Formula, Case, Method, Remark, "Infrared intensity (per cell, field normal to the surface) [km/mol]"
α-cristobalite SiO2(101) with 4.9 single silanols per nm², "band of the Si-O stretch of OH bonded to Si (the 3rd highest in wavenumber of 3 such; one mode per cell) at the reacting site after the step O-H* + Si(nPr)(OMe)3 → O-Si(OMe)3* + C3H8, 1.6 nm² cell", r²SCAN+rVV10, not checked against measurements; the product may have lower forms, 21